DFT results

## Ti-Ta-Mo compound TiTa4Mo (F-43m)
TPSS results
cell volume per atom: 18.3 Å³/atom

## Cu-Al compound Cu8Al (C2/m)
EAM (force field) results
arithmetic mean of the Voigt and Reuss shear moduli: 25.49 GPa
Young's modulus (Voigt–Reuss–Hill average): 70.40 GPa
VRH Poisson's ratio: 0.381
polycrystalline longitudinal sound velocity: 4.064 km/s
vt (polycrystal): 1.784 km/s
elastic Debye temperature θD: 259.6 K

## Mo-Fe-Co-Al compound MoFeCo4Al2 (R-3m)
MACE-MPA-0 (machine-learned potential) results
E_form: -0.26 eV atom⁻¹

## titanium molybdenum chromium nitride TiMo2CrN4 (P3m1)
MACE-MPA-0 (machine-learned potential) results
elastic stiffness constant C44: 152.3 GPa
VRH Poisson's ratio: 0.303
polycrystalline longitudinal sound velocity: 8.649 km/s
vt (polycrystal): 4.599 km/s
elastic Debye temperature θD: 719.9 K

## Pt-Sn compound Pt2Sn3 (P2_1/m), +1.5% isotropic strain within the (010) plane
r²SCAN results
calculated VBM–CBM gap: 0.00 eV

## CdHg3S2TeSe (Imm2), Imm2 configuration, 50% heteroatomic pairs
PET-OMAD-S (machine-learned potential) results
E_form: -0.25 eV atom⁻¹

## stannite-type Cu2HgGeS4, -2% isotropic strain within the (110) plane
HISS results
calculated VBM–CBM gap: 1.61 eV
measured: unstrained Cu2HgGeS4 (high-temperature orthorhombic, Pmn21): band gap = 1.6 eV

## Ti-Ta-Mo-Co compound TiTaMoCo (F-43m)
MACE-MPA-0 (machine-learned potential) results
remark: without LO-TO splitting
ω_max(Γ): 232 cm-1